PBEsol run on Fe₂YLaCGe₂ (010) surface (space group Cm, monoclinic), 10.0 Å film finished: average DOS within approximately ±0.2 eV of the Fermi level = 0.764 states/eV per atom, spin polarization near the Fermi level = -8.09 %, maximum spin magnetic moment on a single atom = 1.091 μB